Computed values

Cu2MgZnP4O14 in C2 was studied in r2SCAN meta-GGA, where its mean electron effective mass equals 1.74 m_e.
A neutral C interstitial in V4MoAl in P4/mmm (24-atom cell) was studied in r2SCAN meta-GGA, where its largest shift of a host atom equals 0.327 Å.